First-principles data

gas-phase dissociation SiH3(OtBu)⁺ → SiH3⁺ + OtBu by ωB97M-V//ωB97X-D3(BJ) (remark: not checked against measurements) -> fragmentation energy at 0 K 3.25 eV
GaOF⁻(g) → GaO(g) + F⁻(g) by ωB97M-V//ωB97X-D3(BJ) (remark: not checked against measurements) -> fragmentation energy at 0 K 2.99 eV
gas-phase dissociation Ru(OMe)⁺ → Ru⁺ + OCH3 by ωB97M-V//ωB97X-D3(BJ) (remark: not checked against measurements; an atom's spin-orbit lowering may be too small) -> fragmentation energy at 0 K 2.46 eV
gas-phase dissociation CuF(vtms)⁺ (rearranged) → CuF + SiMe3(vinyl)⁺, vtms: vinyltrimethylsilane by ωB97M-V//ωB97X-D3(BJ) (remark: not checked against measurements; the double hybrid and the other functionals disagree) -> fragmentation energy at 0 K 2.30 eV
the gas-phase dissociation SiH(NHMe)⁺ → SiH + NHMe⁺ (rearranged) by ωB97M-V//ωB97X-D3(BJ) (remark: not checked against measurements) -> fragmentation energy at 0 K 2.02 eV
the gas-phase dissociation CClBr3⁺ (rearranged) → CClBr2⁺ + Br by ωB97M-V//ωB97X-D3(BJ) (remark: not checked against measurements; the ion is at best metastable) -> fragmentation energy at 0 K -0.07 eV
gas-phase dissociation InEtCl2⁻ → InCl2 + C2H5⁻ by ωB97M-V//ωB97X-D3(BJ) (remark: not checked against measurements) -> fragmentation energy at 0 K 4.37 eV
gas-phase dissociation Zn(NEt2)⁺ → Zn⁺ + NEt2 by ωB97M-V//ωB97X-D3(BJ) (remark: not checked against measurements; the ion is at best metastable) -> fragmentation energy at 0 K 2.72 eV